First-principles data

Mo5B3 [Fmmm] | DFT (LDA) | DOS within ~0.4 eV of EF 0.526 states/eV per atom
Ba2RuIrGa6 [Fm-3m], Ni substituting for Ru, 1 in every 4 substituted | hybrid DFT (HSE06) | DOS within ~0.4 eV of EF 0.257 states/eV per atom
BaAu2GaAl [I-4m2], neutral antisite Al on the Ba sublattice, periodic cell with 25 atoms | r2SCAN+SOC | DOS within ~0.4 eV of EF 0.436 states/eV per atom
Sc3Rh2PdGa3 [P31m], neutral antisite Ga on the Rh sublattice, periodic cell with 27 atoms | DFT-PBEsol | DOS within ~0.4 eV of EF 0.607 states/eV per atom